Calculated properties

Within r2SCAN, an O atom (bonded to 2 In, 1 Ga and 1 Zn at 1.91 to 2.24 Å) in amorphous indium gallium zinc oxide with an atomic ratio of In:Ga:Zn = 2:1:1 (defect-free, quenched sample 1) (remark: such values missed their lab check; a learned potential made the glass) is found to have a quadrupole coupling C_Q of ¹⁷O of 1.68 MHz and a field-gradient asymmetry η of 0.86.

Within HSE06 on r2SCAN geometries, an O atom (bonded to 2 In and 2 Zn at 1.95 to 2.27 Å) in melt-quenched amorphous InGaZnO4 (quench rate 270 K/ps) (defect-free, quenched sample 2) (remark: such values missed their lab check; a learned potential made the glass) is found to have a quadrupole coupling C_Q of ¹⁷O of 2.51 MHz.

Within r2SCAN+rVV10, a C atom (in C9H17HfN2O3; bonded to 3 H and N; one of 3 alike) of the adsorbed product of the step O-Hf(C5H5)(NMe2)2* + O3 → O-Hf(C5H5)(NMe2)(NMeCH2-OOOH)* (earlier: HfCp(NMe2)3 binds at O-H and loses NMe2 as HNMe2) on α-cristobalite SiO2(101) slab with single (Q3) silanols at a coverage of 4.9 nm⁻² (coverage 0.61 per nm²) (remark: the product may have lower forms) is found to have a shortest bond length C-H of 1.09 Å, a longest bond length C-H of 1.10 Å, a bond length C-N of 1.46 Å and a height above the adsorbate-free surface's top heavy atom of 3.1 Å.

The reaction Sn(Me2amd)* + 3 F* → Sn vacancy + SnF3(Me2amd)(g) (Me2amd = N,N'-dimethylacetamidinate) at a top Sn atom (originally bonded to 6 F) on SnF4(001) slab (1.65 nm² cell) was studied in rev-vdW-DF2//r2SCAN+rVV10 (remark: not checked against measurements), where its desorption energy of the etch product equals 3.40 eV.

An O atom (in a molecule with no bond to the surface; bonded to H and C; donating an H bond to N) of intact adsorbed HCOOH on Si3N4(0001) (β phase, NH2: 6.0 nm⁻², NH: 6.0 nm⁻²) (coverage 0.67 per nm²) was studied in r2SCAN ΔSCF on r2SCAN+rVV10 geometries (remark: not checked against measurements), where its core-level O 1s binding-energy shift (relative to O bonded to H and C in gaseous HCOOH) equals -3.67 eV, its initial-state part of the O 1s shift (relative to O bonded to H and C in gaseous HCOOH) equals -1.89 eV and its final-state (screening) part of the O 1s shift (relative to O bonded to H and C in gaseous HCOOH) equals -1.78 eV.

An In atom (bonded to 5 O; 3.94 Å from the defect) at an O vacancy (charge +2; the missing O was bonded to 3 In; nearest metals In at 2.5 Å, In at 2.9 Å, In at 3.2 Å, In at 3.6 Å and In at 3.8 Å) in a-In2O3 was studied in r2SCAN (remark: not checked against measurements; a learned potential made the glass; includes a lasting rearrangement of the glass; without the cell's charged background, about 0.2 eV higher per unit of positive charge; with the core hole its sign may differ), where its initial-state In 1s binding-energy shift (relative to its element's mean in the defect-free film) equals 0.11 eV and its initial-state In 1s binding-energy shift (relative to the same atom without the defect) equals -0.02 eV.

Within r2SCAN-D4//ωB97X-D3(BJ), the gas-phase DEA reaction YCl2 + e⁻ → YCl + Cl⁻ (remark: not checked against measurements) is found to have a thermochemical threshold energy at 0 K of 1.81 eV.

Within rev-vdW-DF2//r2SCAN+rVV10, the reaction Ti* + 4 F* + HCl(g) → Ti vacancy + TiF3Cl(g) + HF(g) at a top Ti atom (originally bonded to 4 O and 2 F) on fluorinated anatase TiO2(101), with 10.3 F per nm² (1.16 nm² cell) (remark: r2SCAN+rVV10 missed its lab check on which materials etch) is found to have an overall reaction energy per atom removed of 3.10 eV.

The reaction SiMe3(NMe2) → SiMe3* + NMe2* (dissociative adsorption) on bare Ge(100), with buckled dimers (p(2×2)) (1.28 nm² cell) was studied in HSE06-D3(BJ)//r2SCAN+rVV10 (remark: not checked against measurements), where its adsorption energy before reaction (negative if bound) equals -1.54 eV and its reaction energy (from the separated reactants to the product) equals -1.62 eV.

Within PBE0-D3(BJ)//ωB97X-D3(BJ), the reaction RhOF2(g) → RhOF(g) + F(g) (remark: not checked against measurements) is found to have a bond dissociation energy at 0 K of 3.31 eV.

An O atom (bonded to 3 In; 2.86 Å from the defect) at an O vacancy holding one H (charge +1; as H on metal; the missing O was bonded to 3 In; nearest metals In at 2.1 Å, In at 2.2 Å, In at 2.4 Å, In at 3.1 Å and In at 3.2 Å) in amorphous indium gallium zinc oxide with an atomic ratio of In:Ga:Zn = 4:2:3 was studied in HSE06 on r2SCAN geometries (remark: such values missed their lab check; a learned potential made the glass), where its quadrupole coupling C_Q of ¹⁷O equals 5.91 MHz.

Al(acac) adsorbed on Al/Ir-terminated IrAl(110) (acac: acetylacetonate) was studied in optB88-vdW//rev-vdW-DF2 (remark: the same calculation in rev-vdW-DF2 missed its lab check), where its formation energy (against Al(s), CH4(g), H2O(g) and H2(g)) equals 1.29 eV.

Within HSE06 on r2SCAN geometries, R3m InGaZnO4 with 11.1% of the In atoms replaced by Zr (1.4×10²¹ cm⁻³) (crystal with Ga and Zn in separate layers, periodic array of neutral dopants, at the undoped r2SCAN lattice, no spin-orbit coupling) (remark: not checked against measurements) is found to have a shift of the valence band edge on doping (aligned at the host's cores) of -0.004 eV, a spectral weight kept by the valence band edge of 98 %, a share of the valence band edge on Zr of 0.0 %, a shift of the conduction band edge on doping (aligned at the host's cores) of -0.063 eV, a spectral weight kept by the conduction band edge of 97 % and a share of the conduction band edge on Zr of 0.7 %.

Within HSE06-D3(BJ)//r2SCAN+rVV10, a neutral P atom on Ge's site in hydrogen-terminated Ge(111) surface (1.25 nm² cell) (remark: r2SCAN+rVV10 missed its lab check) is found to have a segregation energy from the eighth atomic layer to the top atomic layer (negative if favourable) of -0.21 eV, a segregation energy from the eighth atomic layer to the second atomic layer (negative if favourable) of -0.08 eV, a segregation energy from the eighth atomic layer to the third atomic layer (negative if favourable) of -0.06 eV, a segregation energy from the eighth atomic layer to the fourth atomic layer (negative if favourable) of 0.00 eV and a segregation energy from the eighth atomic layer to the top atomic layer, with that site's H gone to the gas as ½ H2 (negative if favourable) of -0.96 eV.

Within r2SCAN+rVV10, w-ZnS with a 180° domain wall on (21-30) (an IDB* with a kink every 2½ cells, whose step moves those kinks, at +2% biaxial strain across the polar axis) (remark: not checked against measurements; small changes of the gap are unreliable) is found to have a theoretical band gap (of a single domain, on the supercell's k-mesh) of 2.67 eV, a theoretical band gap (with the walls, on the supercell's k-mesh) of 2.66 eV, a valence band edge relative to a single domain's of 0.03 eV and a conduction band edge relative to a single domain's of 0.02 eV.

hexagonal wurtzite Al0.67Sc0.33N having Ca on 12.5% of its cation sites and compensating vacancies on 4.17% of its N sites (stress-free, one quasi-random Al26Sc16Ca6N46 cell, single domain) was studied in HSE06 (remark: not checked against measurements; linear only in small strains), where its elastic constant C11 equals 238 GPa, its elastic constant C12 equals 131 GPa, its elastic constant C13 equals 115 GPa, its elastic constant C33 equals 145 GPa and its elastic constant C44 equals 91 GPa.